1. amorphous SiO2 with 4.1 OH/nm², inhibitor layer of butylphosphonic acid (bound by BuPO3H2 + OH* → PC4H10O3* + H2O), 1.45 nm² cell, 0.7 molecules per nm²: r2SCAN+rVV10 (remark: one patch of a glass that a learned potential made; the reference surface relaxed to a lower form; the slab has a lower form) mean O-Si bond length to the surface 1.64 Å, mean Q_Bader of a molecule's largest adsorbed fragment -0.83 e, change in the surface-normal dipole moment per cell compared with the uninhibited surface, positive if its positive end is on the vacuum side 0.11 e Å